{"formula": "gaseous NiI(NH2)", "case": "name: amidoiodonickel", "xc": "binary-encounter-Bethe (BEB) theory on Hartree-Fock orbitals with an ωB97M-V threshold", "remark": "not checked against measurements", "total electron-impact ionization cross section at 10 eV [Å²]": 0.268, "total electron-impact ionization cross section at 12 eV [Å²]": 1.35}